PET-MAD-S 1.6+D3(BJ) (machine-learned potential) gives triclinic Hg4Se3S [P-1, no. 2] a volume of 26.7 Å³/atom.
DFT (PBEsol) gives YPdSb2 [P4/nmm] a volume of 22.6 Å³/atom.
HISS gives cubic HfZr3Co4Pt4In4 [P-43m, no. 215] (↑↑↓↓ spin order) (remark: doubtful) an energy relative to the parallel start of 5.457 meV per Co atom.
MS-B86bl gives hexagonal TiPtSn [P63/mmc, no. 194] a formation energy of -0.71 eV/atom.
MACE-MPA-0 (machine-learned potential) gives rhombohedral iridium trioxide [R-3c, no. 167] (-2% (11-20) biaxial strain) a volume of 11.1 Å³/atom.
r2SCAN meta-GGA gives orthorhombic MoCo7 [Pmmm, no. 47] (with the lattice vectors of FeCo7) a mean distance to the nearest neighbour of 2.426 Å and a mean distance from the Mo site to its 12 nearest neighbours of 2.550 Å.
HSE06 hybrid DFT gives rhombohedral Cd3HgZn4S8 [R3m, no. 160] a volume of 22.7 Å³/atom.
HSE06 hybrid DFT gives Ta5Mn4Ir [P4/mmm] (+2.4% uniaxial strain along [110]) a density of states within about 0.2 eV of the Fermi level of 0.408 states/eV per atom.